Calculated properties

DFT (PBEsol) gives LiMnPO4 (space group P-421m) (remark: not the ground state) a net magnetization of 0.71 μB/atom.